DFT results

NiO$_{8}$ICl (R3), free-standing 2D crystal, 2-layer slab by PBE0 → largest spin moment on one atom 1.725 μB
Sr2CuO2Br2 (I4/mmm), neutral Br vacancy, 35-atom cell, from the pure elements by r2SCAN+D3(BJ) (remark: doubtful: it includes the strain energy of another functional's geometry) → defect formation energy 2.85 eV
In2AlPSb2 (Imm2), (010) surface, 8.8 Å film by DFT-PBEsol → surface energy 0.55 J/m2
face-centered cubic palladium, (001) face, d$_{slab}$ = 9.8 Å by DFT-PBEsol (remark: doubtful: it includes the strain energy of another functional's geometry) → surface energy 2.00 J/m2; vs measured: Pd (fcc, Fm-3m): mean surface energy = 2.1 J/m²
ferroelectric lithium metaniobate, (11$\bar{2}$0) face, d$_{slab}$ = 10.3 Å by DFT-PBE (remark: doubtful: it includes the strain energy of another functional's geometry) → surface energy 0.93 J/m2
In2GaP3 (Imm2), (100) surface, 4.0 Å film by HSE06@PBE → ionization energy 5.83 eV
NaMnO$_{2}$ (sodium manganese(III) oxide) (P2/c), neutral oxygen self-interstitial (O$_{i}$), vs. pure elements, 32 atoms/cell by DFT-PBE → defect formation energy 1.62 eV
InN (indium mononitride) (F$\bar{4}$3m) by optB88-vdW → longitudinal speed of sound in a polycrystal 5.137 km/s, transverse speed of sound in a polycrystal 2.664 km/s, elastic Debye temperature 349.0 K; vs measured: InN (wurtzite, P63mc): Debye temperature = 660 K (calorimetric, calorimetry)
Sn4Ge2Se3Te3 (Pm), neutral Se vacancy (site 1 of 3), 24-atom cell, from the pure elements by DFT-PBEsol → defect formation energy 2.31 eV
CdHgS$_{2}$ (P3m1), (11$\bar{2}$0) face, d$_{slab}$ = 8.4 Å by DFT-PBE → ionization energy 5.94 eV
half-Heusler YPdSb (F$\bar{4}$3m), neutral palladium self-interstitial (Pd$_{i}$), supercell of 24 atoms by DFT (LDA) → calculated gap between filled and empty levels 0.000 eV
IrCoGeSi (P2$_{1}$), (100) face, d$_{slab}$ = 9.3 Å by revPBE → work function 4.45 eV
Zr$_{3}$Ti$_{2}$Si$_{3}$ (P6$_{3}$/mcm), tungsten at the zirconium position (WZr), 1 of 12 replaced by PET-OMat-S (machine-learned potential) → substitution energy 1.26 eV
SnS2 (I41/amd), Al substituting for Sn, 1 in 8 by PW91 → net spin moment of the cell 0.932 μB, largest spin moment on one atom 0.099 μB
InGaAlN$_{3}$ (P3m1), neutral hydrogen interstitial (H$_{i}$), supercell of 24 atoms by DFT-PBEsol → largest shift of a host atom 0.162 Å
InAl$_{4}$P$_{3}$As$_{2}$ (Imm2) by MACE-MPA-0 (machine-learned potential) (remark: without LO-TO splitting) → top optical phonon 419 cm-1